First-principles data

With DFT (LDA), we obtain for SnSSe [Pccm] an E_rel (reference: Ima2 ordering, 71% unlike pairs) of 1.393 meV per atom.